DFT results

Compound  Space group  Method  Remark  Result  experiment
Co2Cs2O5  Cmcm  r2SCAN+U  -  net magnetic moment μ 0.00 μB per atom  -
La4GeTeS2Br2  R3m  r2SCAN+D4  -  formation energy per atom -2.04 eV per atom  -
CsLi2MnO4  R3m  r2SCAN+U  -  ρ_calc 3.45 g/cm^3; formation energy ΔEcp relative to the most competing phases 97 meV atom⁻¹  -
Cs2Hf4O9  C2/m  r2SCANh  -  calculated VBM–CBM gap 5.37 eV  -
F6MoNaNi  P321  r2SCAN+U  -  net magnetic moment μ 0.11 μB per atom  -
Ag2AuBa3P3  Cmcm  r2SCAN+rVV10  -  formation energy per atom -0.94 eV per atom  -
AuNaTe  P63/mmc  r2SCAN  -  ρ_calc 7.22 g/cm^3; formation energy ΔEcp relative to the most competing phases 17 meV atom⁻¹; cohesion energy 2.87 eV per atom; N(EF) 0.03 per eV per atom  -
CGaTaTi  Pnma  PBE  -  calculated VBM–CBM gap 0.00 eV  -
BaI2  P-62m  r2SCAN  -  ρ_calc 5.07 g/cm^3; cohesion energy 3.60 eV per atom  BaI2 (Pnma): density 5.1 g/cm³ (298 K), cohesive energy 3.55 eV per atom (heats of formation)
AlK2LiP2  P-4m2  r2SCANh  -  calculated direct band gap 1.93 eV; ρ_calc 2.17 g/cm^3; formation energy ΔEcp relative to the most competing phases 67 meV atom⁻¹  -
Ba2CoO6W  Fm-3m  r2SCAN+U  -  G 68 GPa; Young's modulus 175 GPa  -
TaOs2B  Cmcm  PBE  -  net magnetic moment μ 0.00 μB per atom  -
AgNaTe  Pnma  HSEsol  -  calculated direct band gap 1.18 eV; ρ_calc 5.84 g/cm^3  -
Ca3O8P2  R-3m  r2SCAN  -  formation energy per atom -3.12 eV per atom  Ca3O8P2 (β (low-temperature form), R3c): formation enthalpy -984.9 kcal/mol (298 K)
F12Fe5  Cmmm  r2SCAN+U  the magnetic order is undecided  net magnetic moment μ 0.35 μB per atom  -
Cu4KSeTe3  R-3m  r2SCAN  -  cell volume per atom 27.9 Å³/atom  -